Computed values

| crystal | system | theory | remark | result |
|---|---|---|---|---|
| (Y, W) co-doped rutile TiO2 with 2 Y and 1 W on Ti sites in 16 formula units | most favorable arrangement found, P1 symmetry, no external stress | r²SCAN+rVV10 | not checked against measurements; the rutile cell can't hold a distortion that may lower it | fractional contribution of oxygen to the valence band edge 0.98; Ti weight at the conduction band minimum (CBM) 0.78; W weight at the conduction band minimum (CBM) 0.13; O weight at the conduction band minimum (CBM) 0.08 |
| perovskite cell of 8 BaTiO3 units with co-substitution of 1 Ba by La and 1 Ti by Sc | SG R3m, 1 SQS cell, unstressed | r²SCAN+rVV10 | not checked against measurements | fractional contribution of oxygen to the valence band edge 0.99; Ti weight at the conduction band minimum (CBM) 0.88; O weight at the conduction band minimum (CBM) 0.10 |
| perovskite-phase SrTiO3 with Ba occupying 4 of the Sr sites in 8 formula units | one quasi-random cell, (111) film at 0% biaxial strain, space group Cc | r²SCAN+rVV10 | not checked against measurements; for one orientation of the dopants | fractional contribution of oxygen to the valence band edge 0.99; Ti weight at the conduction band minimum (CBM) 0.91; O weight at the conduction band minimum (CBM) 0.06 |
| anatase-phase TiO2 in which 4 Zn and 8 Sb replace Ti atoms in a cell of 12 formula units | most stable configuration found, cell and ions fully relaxed, Cm symmetry | r²SCAN+rVV10 | not checked against measurements | fractional contribution of oxygen to the valence band edge 0.73; fractional contribution of zinc to the valence band edge 0.22; O weight at the conduction band minimum (CBM) 0.47; Sb weight at the conduction band minimum (CBM) 0.44; Zn weight at the conduction band minimum (CBM) 0.08 |
| anatase-phase TiO2 in which 4 Zn and 8 Ta replace Ti atoms in a cell of 12 formula units | lowest-energy arrangement identified, zero stress, space group P-1 | r²SCAN+rVV10 | not checked against measurements | fractional contribution of oxygen to the valence band edge 0.67; fractional contribution of zinc to the valence band edge 0.26; fractional contribution of tantalum to the valence band edge 0.07; Ta weight at the conduction band minimum (CBM) 0.90; O weight at the conduction band minimum (CBM) 0.10 |
| rock-salt MgO with 2 B on Mg sites and 2 N on O sites in a 16-formula-unit supercell | lowest arrangement found, stress-free, space group Cc | r²SCAN+rVV10 | not checked against measurements; the rock-salt cell is probably only metastable | fractional contribution of oxygen to the valence band edge 0.49; fractional contribution of nitrogen to the valence band edge 0.46; fractional contribution of magnesium to the valence band edge 0.05; O weight at the conduction band minimum (CBM) 0.42; Mg weight at the conduction band minimum (CBM) 0.35; B weight at the conduction band minimum (CBM) 0.13 |
| perovskite BaTiO3 with 1 Ca for Ba and 1 Zr for Ti in 8 formula units | one quasi-random cell, stress-free, space group R3m | r²SCAN+rVV10 | not checked against measurements | fractional contribution of oxygen to the valence band edge 0.99; Ti weight at the conduction band minimum (CBM) 0.87; O weight at the conduction band minimum (CBM) 0.10 |
| Ge_Mg + V_Mg co-doped rocksalt MgO (2 and 2 per 16 f.u.) | lowest-energy arrangement identified, zero stress, space group P4mm | r²SCAN+rVV10 | not checked against measurements | fractional contribution of oxygen to the valence band edge 0.97; O weight at the conduction band minimum (CBM) 0.48; Ge weight at the conduction band minimum (CBM) 0.43; Mg weight at the conduction band minimum (CBM) 0.10 |
| (100)-oriented TiO2/SnO2 superlattice in the rutile structure | alternating 7 and 1 cation layers, stress-free, space group P2/m | r²SCAN+rVV10 | not checked against measurements; the rutile cell can't hold a distortion that may lower it | fractional contribution of oxygen to the valence band edge 0.98; Ti weight at the conduction band minimum (CBM) 0.93; O weight at the conduction band minimum (CBM) 0.05 |
| perovskite BaTiO3 with 1 La_Ba and 1 Li_Ba substitutions in 8 formula units | lowest-energy arrangement identified, zero stress, space group P4mm | r²SCAN+rVV10 | not checked against measurements | fractional contribution of oxygen to the valence band edge 0.99; Ti weight at the conduction band minimum (CBM) 0.97 |
| rutile TiO2 with 1 In for Ti and 1 F for O in 16 formula units | lowest arrangement found, stress-free, space group Cm | r²SCAN+rVV10 | not checked against measurements | fractional contribution of oxygen to the valence band edge 0.97; Ti weight at the conduction band minimum (CBM) 0.96 |